First-principles data

PET-OMAD-S (machine-learned potential) gives PtPdTe4 (#14) (under uniaxial strain of +1.2% in the [001] direction) a strain energy of 0.542 meV per atom and an axial stress under uniaxial loading (tensile positive) of 0.611 GPa.
PET-OMat-S+D3(BJ) (machine-learned potential) predicts that ordered Mg0.5Zn0.5O (#166) (under uniaxial strain of -1.5% in the [0001] direction) has a strain energy of 1.827 meV per atom and an axial stress under uniaxial loading (tensile positive) of -3.968 GPa.
PET-MAD-S 1.6 (machine-learned potential) predicts that AuIn4 (#68) (+2% biaxial strain parallel to (010), zero out-of-plane strain) has a strain energy of 6.611 meV per atom and an avg. in-plane stress (+ = tension) of 2.068 GPa.
GFN1-xTB (tight binding) gives 4H-SiC (+2.4% biaxial strain parallel to (0001), zero out-of-plane strain) a strain energy of 20.07 meV per atom and an avg. in-plane stress (+ = tension) of 11.28 GPa.
SevenNet-l3i5 (machine-learned potential) predicts that TaWC2 (#123) (+2.4% equibiaxial strain in (001)) has a strain energy of 21.58 meV per atom and an avg. in-plane stress (+ = tension) of 12.61 GPa.
PET-MAD-S 1.6 (machine-learned potential) predicts that AgHgAsS3 (#9) (-3% equibiaxial strain in (001)) has a strain energy of 8.349 meV per atom and an avg. in-plane stress (+ = tension) of -2.001 GPa.
SevenNet-l3i5 (machine-learned potential) gives HfZr2TaMo2 (#44) (+1.5% equibiaxial strain in (001)) a strain energy of 4.396 meV per atom and an avg. in-plane stress (+ = tension) of 2.307 GPa.
GGA-PBEsol gives Cs2LiVO4 (#36) (+1% equibiaxial strain in (001)) a strain energy of 0.550 meV per atom and an avg. in-plane stress (+ = tension) of 0.670 GPa.
MACE-MPA-0 (machine-learned potential) predicts that ordered Ga0.5Al1.5O3 (#146) (under uniaxial strain of -2% in the [0001] direction) has a strain energy of 4.087 meV per atom and an axial stress under uniaxial loading (tensile positive) of -7.067 GPa.
CHGNet 0.3.0+D3(BJ) (machine-learned potential) gives CdZn5O6 (#8) (-1.5% equibiaxial strain in (010)) a strain energy of 2.309 meV per atom and an avg. in-plane stress (+ = tension) of -1.928 GPa.
GGA-PBEsol predicts that Zn2Ga3AlO8 (#166) (+0.75% equibiaxial strain in (0001)) has a strain energy of 1.245 meV per atom and an avg. in-plane stress (+ = tension) of 2.877 GPa.
rigid-ion Morse (force field) gives α-Cr2O3 (under uniaxial strain of -2.25% in the [0001] direction) a strain energy of 3.935 meV per atom and an axial stress under uniaxial loading (tensile positive) of -5.613 GPa.
GGA-PBE gives InGa3Al2N6 (#115) (-1.5% equibiaxial strain in (001)) a strain energy of 4.012 meV per atom and an avg. in-plane stress (+ = tension) of -3.646 GPa.
PET-MAD-S 1.6 (machine-learned potential) predicts that Mg3F2Br4 (#139) (+1.2% equibiaxial strain in (001)) has a strain energy of 1.393 meV per atom and an avg. in-plane stress (+ = tension) of 0.712 GPa.
PET-MAD-S 1.6 (machine-learned potential) predicts that double perovskite Ca2FeMoO6 (+1.5% equibiaxial strain in (010)) has a strain energy of 4.592 meV per atom and an avg. in-plane stress (+ = tension) of 4.422 GPa.
PET-MAD-S 1.6 (machine-learned potential) predicts that HgZn3S2Te2 (#156) (-2% equibiaxial strain in (0001)) has a strain energy of 6.889 meV per atom and an avg. in-plane stress (+ = tension) of -2.200 GPa.
MACE-MPA-0 (machine-learned potential) predicts that In2GaAs2Sb (#44) (-0.75% equibiaxial strain in (001)) has a strain energy of 0.572 meV per atom and an avg. in-plane stress (+ = tension) of -0.412 GPa.
PET-OMAD-S (machine-learned potential) gives In2Ga3AlAs6 (P1) (+2.4% biaxial strain in the (001) plane, other dimensions held) a strain energy of 12.10 meV per atom and an avg. in-plane stress (+ = tension) of 3.155 GPa.
rev-vdW-DF2 predicts that trigonal Te (#154) (under uniaxial strain of +2.4% in the [0001] direction) has a strain energy of 2.755 meV per atom and an axial stress under uniaxial loading (tensile positive) of 1.101 GPa.
GGA-PBEsol gives KSrCO3F (P-6m2) (+1% biaxial strain in the (0001) plane) a strain energy of 1.176 meV per atom and an avg. in-plane stress (+ = tension) of 1.173 GPa.
GGA-PBEsol gives Tl4PbTe3 (#140) (+1.5% equibiaxial strain in (001)) a strain energy of 2.203 meV per atom and an avg. in-plane stress (+ = tension) of 0.870 GPa.
GGA-PBEsol predicts that HfTiO4 (P4/nbm) (-0.8% biaxial strain in the (001) plane) has a strain energy of 2.094 meV per atom and an avg. in-plane stress (+ = tension) of -3.753 GPa.
GGA-PBE predicts that Ti8Si7Ge (P2/m) (+2.4% uniaxial strain along [100]) (remark: doubtful) has a strain energy of 0.416 meV per atom.
EAM (force field) predicts that FeCoNi2 (Pmmm) (-3% biaxial strain in the (001) plane) has a strain energy of 21.05 meV per atom and an avg. in-plane stress (+ = tension) of -10.34 GPa.